When Sc2SiTe (space group R-3m) (+1% biaxial strain in the (10-10) plane) is calculated with HSE03+SOC, the computed VBM–CBM gap is 0.00 eV.

When tetragonal ScTiSi (space group P4/nmm) is calculated with HSE, the average volume per atom is 18.0 A^3/atom.